First-principles data

At the WC level, orthorhombic Rb$_{2}$Cs$_{2}$Br$_{3}$I (Cmmm) (remark: doubtful) shows a hole effective mass (harmonic mean over directions) of 1.952 m_0.
At the r2SCAN+D3(BJ) level, triclinic Al$_{4}$Te$_{4}$BrClI$_{2}$ (P1) shows a hole effective mass (harmonic mean over directions) of 0.665 m_0, a G$_{Hill}$ of 5.81 GPa, a Young's modulus E in the Hill approximation of 14.90 GPa, a maximum zone-centre vibrational frequency of the computational cell of 516.5 cm-1, an alloy formation enthalpy from the Cm parent compounds Al$_{2}$Te$_{2}$ClI and Al$_{2}$Te$_{2}$BrI of 0.348 meV atom⁻¹ and a Poisson's ratio (Voigt–Reuss–Hill average) of 0.282.
At the LDA level, trigonal Ag$_{3}$RbTe$_{2}$ (P-3m1) (remark: doubtful: it relaxed to a cell whose proportions differ from the given one's by over 8%) shows a hole effective mass (harmonic mean over directions) of 0.422 m_0, a G$_{Hill}$ of 12.28 GPa, a Young's modulus E in the Hill approximation of 31.11 GPa, an elastic constant C$_{11}$ of 47.24 GPa and an elastic constant C$_{12}$ of 16.13 GPa.
At the rVV10 level, ZrTeHBr (R3m) shows a hole effective mass (harmonic mean over directions) of 0.780 m_0, a G$_{Hill}$ of 21.84 GPa, a Young's modulus E in the Hill approximation of 55.11 GPa, an elastic constant C$_{11}$ of 122.3 GPa and an elastic constant C$_{12}$ of 32.56 GPa.